DFT results

According to optB88-vdW//rev-vdW-DF2, a Ni2Si(102) slab [#62] (outer planes as cut: Ni/Ni/Ni2/Ni2 at depths of 0.0/0.5/0.9/1.2 Å, axes: 5.0 × 3.7 × 7.0 Å) (remark: not checked against measurements) has a surface energy γ (at mid-range chemical potentials) of 2.90 J/m2.
According to PBE0-D3(BJ)//ωB97X-D3(BJ), the gas-phase dissociation TeMe(SiH3) → Te(SiH3) + CH3 (remark: not checked against measurements) has a bond dissociation energy at 0 K of 2.19 eV.
According to ωB97M-V//ωB97X-D3(BJ), the gas-phase dissociative ionization e⁻ + HfCl4(SMe2) → HfCl4⁺ + Me2S + 2 e⁻ (remark: not checked against measurements) has a reaction threshold energy from thermochemistry at 0 K of 12.20 eV.
At the CCSD(T)//ωB97X-D3(BJ) level, the gas-phase dissociation GeH(NMe2) → GeH + NMe2 (remark: not checked against measurements) shows a bond dissociation energy at 0 K of 3.41 eV.